Computed values

Q: What does PBE give for TaVSe5 (space group I4mm) (at 1 GPa)?
A: The V/N is 36.6 Å3/atom.